DFT results

1. Hf5Si3N (P63/mcm): r2SCAN bulk modulus K 173 GPa
2. Ba3UO6 (R-3): r²SCAN+rVV10 bulk modulus K 82 GPa
3. SnSrTe2 (No. 166): r²SCAN+rVV10 bulk modulus K 41 GPa
4. full-Heusler MnCo2Si: r2SCAN bulk modulus K 238 GPa